Computed values

[SevenNet-0 (machine-learned potential)] TaNb₂C₃ (Immm, no. 71), +1.5% biaxial strain in the (001) plane, other dimensions held: E_strain = 10.32 meV per atom, mean biaxial stress (tension positive) = 9.433 GPa
[DFT-LDA] Al₇P₂As₅ (R3m, no. 160): average volume per atom = 21.6 Å³/atom
[PBE+D4] ordered Ga₀.₅Al₀.₅As (P3m1, no. 156): directionally averaged hole effective mass (harmonic mean) = 0.137 m_e
[r2SCAN meta-GGA] Sc₂InHf₂N₅ (R-3m, no. 166), at 12 GPa: average volume per atom = 12.1 Å³/atom
[rev-vdW-DF2] ZnN₂ (I4/mmm, no. 139): theoretical VBM–CBM gap = 0.00 eV
[DFT (PBE)] WVC2 (Pmm2): theoretical VBM–CBM gap = 0.00 eV
[DFT (PBE)] CaYPS (P4/mmm), -2.4% biaxial strain in the (100) plane, other dimensions held: DOS near E_F (about ±0.2 eV) = 0.036 states/eV per atom
[DFT-LDA] VSnSe₄ (P3m1, no. 156), on the lattice of VSnS4: net magnetization = 0.12 Bohr magnetons per atom